## triclinic Na15Al17Se32 [No. 1]
DFT-r2SCAN results
net magnetization: 0.00 μ_B/atom

## orthorhombic SrFe3(PO4)3 [No. 74]
r2SCAN+U results
largest local moment: 4.03 μB
spontaneous magnetization: 0.00 T
magnetic energy difference ΔE = E_other − E_FM (lowest-energy other order): -22 meV per magnetic atom